Calculated properties

With r2SCAN, we obtain for hexagonal Ba1 Sn1 Zn1 (space group P$\bar{6}$m2) a ρλ along the worst axis of 151 ×10⁻¹⁶ Ω m².

Calculations on Mn2CoB2 (space group Cmmm) with r2SCAN yield a position of the reflectivity dip of 420 nm and a reflectivity at the bottom of the spectral dip of 47 %.

Calculations on orthorhombic Bi1 O10 Ta1 W2 (space group Amm2) with r2SCAN yield an average Bader volume per Bi atom of 20.0 Å^3, an average Bader volume per Ta atom of 9.1 Å^3, an average Bader volume per W atom of 9.0 Å^3 and an average Bader volume per O atom of 14.2 Å^3.

Calculations on monoclinic Cu2 Ga3 Y1 (space group C2/m) with r2SCAN yield a shortest Cu–Ga distance of 2.38 Å, a d$_{NN}$(Ga–Ga) of 2.47 Å, a shortest Y–Ga distance of 3.03 Å and a shortest Y–Cu distance of 3.06 Å.

With r2SCAN with spin–orbit coupling, we obtain for monoclinic C2 La1 O6 Rb1 (space group C2/c) a spin splitting ΔE$_{VB}$ of 0.00 meV, a linear spin-splitting coefficient for holes of 0.00 eV Å, a magnitude of the conduction-band spin splitting of 0.00 meV and a coefficient α of the linear-in-k spin splitting in the conduction band of 0.00 eV Å.

With r2SCAN, we obtain for CaRu2C2 (space group Fddd) a stiffness coefficient c$_{11}$ of 272 GPa, a stiffness coefficient c$_{12}$ of 182 GPa, a stiffness coefficient c$_{13}$ of 191 GPa, a stiffness coefficient c$_{22}$ of 314 GPa, a stiffness coefficient c$_{23}$ of 117 GPa and a stiffness coefficient c$_{33}$ of 284 GPa.

With r2SCAN, we obtain for tetragonal Cu2 Rh1 Y3 (space group P4/mmm) a ρλ along the worst axis of 19.9 ×10⁻¹⁶ Ω m².

With r2SCAN+U, we obtain for orthorhombic Fe1 O6 Ru3 (space group Cmmm) a bulk modulus B of 208 GPa.

Calculations on tetragonal Nb1 Ru1 V1 (space group P4/nmm) with r2SCAN yield an optical dielectric constant (real part, 633 nm) of 12 and an ε$_{2}$ at 633 nm of 30.

Calculations on rhombohedral Ag2 Cd1 Cl6 Ge1 (space group R3) with r2SCAN+rVV10 shifted to the HSE06 gap yield a refractive index perpendicular to the c axis at 589 nm of 2.14 and a refractive index at 589 nm for light polarized along c of 2.11.

With r2SCAN, we obtain for orthorhombic H4 Li1 Na1 Zn1 (space group Cmcm) a m*$_{h}$,a of 1.2 m_0, a hole effective mass along c of 1.2 m_0 and a b-axis hole effective mass of 1.9 m_0.

With r2SCAN, we obtain for tetragonal Ga2 La1 Zn2 (space group I4/mmm) a mean Bader charge on lanthanum atoms of 1.46 e, a mean Bader charge on zinc atoms of -0.18 e and a mean Bader charge on gallium atoms of -0.55 e.

With r2SCAN, we obtain for Sr2CaPd6PtB2 (space group R-3m) a formation energy from the elements of -0.67 eV per atom.

Calculations on monoclinic Ac1 H1 S2 (space group P2$_{1}$/c) with r2SCAN+rVV10 yield a V/N of 24.9 Å3/atom.

With r2SCAN, we obtain for LaYC4 (space group C2/m) an average Bader volume per La atom of 20.3 Å^3, an average Bader volume per Y atom of 14.0 Å^3 and an average Bader volume per C atom of 14.6 Å^3.

Calculations on rhombohedral Au1 Sc2 Zn16 (space group R3m) with r2SCAN yield a d$_{NN}$(Zn–Zn) of 2.47 Å, a shortest Au–Zn distance of 2.67 Å, a shortest Sc–Zn distance of 2.96 Å and a shortest Sc–Au distance of 3.00 Å.

Calculations on orthorhombic La1 Mg5 Pd2 (space group Immm) with r2SCAN yield a magnitude of the Pd quadrupole coupling constant of 54.1 MHz and a highest Pd NQR frequency of 16.1 MHz.

With r2SCAN, we obtain for monoclinic Li1 O12 P3 Th2 (space group Cc) a shortest P–O distance of 1.52 Å, a shortest Li–O distance of 1.98 Å and a shortest Th–O distance of 2.31 Å.

With r2SCAN, we obtain for orthorhombic B2 Co1 Nb2 (space group Cmmm) an electric field gradient V$_{zz}$ at Nb of -3.05 ×10²¹ V/m², an asymmetry parameter of the electric field gradient at Nb of 0.29, a magnitude of the Nb quadrupole coupling constant of 23.6 MHz, a highest Nb NQR frequency of 3.90 MHz, an electric field gradient V$_{zz}$ at Co of 1.47 ×10²¹ V/m² and an asymmetry parameter of the electric field gradient at Co of 0.29.

With r2SCAN, we obtain for Y2CuAgGa2 (space group P3m1) a formation energy from the elements of -0.55 eV per atom.

Calculations on monoclinic Fe1 H7 Li3 (space group Cm) with r2SCAN yield an effective mass of holes at 7° to the ab-plane normal of 7.2 m_0, a m* of holes at 7° from the a-axis of 21 m_0 and a b-axis hole effective mass of 23 m_0.

Calculations on CaMgZn (space group P-62m) with r2SCAN (remark: metallic, and in good metals electrons carry most of the heat) yield a bulk modulus divided by modulus of rigidity of 2.15, a P-wave velocity V$_{P}$ of 4.59 km s⁻¹, a transverse speed of sound of 2.46 km s⁻¹, a mean sound velocity v$_{m}$ of 2.75 km s⁻¹, a Debye temperature of 282 K and a minimal lattice thermal conductivity (k$_{min}$) of 0.63 W/(m·K).

Calculations on orthorhombic La2 Pd3 Si1 (space group Fmmm) with r2SCAN yield a N(E$_{F}$) of 0.66 per eV per atom.

With r2SCAN+U+rVV10, we obtain for hexagonal Br3 Cs1 V1 (space group P6$_{3}$/mmc) a mean-field ordering temperature of 374 K and a Curie–Weiss temperature of -392 K.